{"formula": "monoclinic ZrO2", "sg": "P21/c", "case": "calcium-hydrogen pair (Ca_Zr–H_i), charge 0, spin 1/2, about C1 symmetry, nucleus: Zr with 7 O at 2.09 to 2.17 Å, 2.09 Å from the atom with the most spin", "xc": "PBEsol on HSE06 geometries", "remark": "this charge is never the stable one", "quadrupole coupling eQVzz/h of ⁹¹Zr [MHz]": -35.8, "net spin on the atom (in its Voronoi cell) [electrons]": -0.014}